Calculated properties

formula; space group; method; calculated band gap [eV]
tetragonal Be2Pd2Y; I4/mmm, tetragonal; DFT-r2SCAN; 0.00
YOCl; R-3m; DFT-HSE06; 5.82